First-principles data

With transition-state theory on r²SCAN+rVV10 (no better than guessing on published processes), we obtain for the initial uptake of HfCl4 after the inhibitor 3-hexyne (100 Pa; a layer with a one-molecule gap in each cell wherever it stays) on clean Ru(0001) vs. amorphous HfO$_2$ with 6.7 OH/nm² (p$_{precursor}$ = 10 Pa) (remark: this method missed its lab check on sticking probabilities; first steps on ideal surfaces, not a film's selectivity; one patch of a glass that a learned potential made; the limits are for a further step that takes 1 s or no time; this approach missed its lab check on selectivity; uptake on HfO2 may be too high; uptake on Ru(0001) is rough) a log10 uptake-rate ratio, Ru(0001) over HfO$_2$, at 250 °C (lower bound) of -3.9, a log10 uptake-rate ratio, Ru(0001) over HfO$_2$, at 350 °C (lower bound) of -6.0, an upper end of the range of log10(rate on Ru(0001) / rate on HfO$_2$) for uptake at 250 °C of -1.3 and an upper end of the range of log10(rate on Ru(0001) / rate on HfO$_2$) for uptake at 350 °C of -1.6.